Calculated properties

## orthorhombic intermetallic MnFe3Al6 (space group #38)
PBEsol+DMFT results
largest screened d-shell local moment in the paramagnetic phase: 1.628 μ_B
largest instantaneous d-shell magnetic moment: 2.329 μ_B
quasiparticle mass enhancement factor m*/mb: 2.446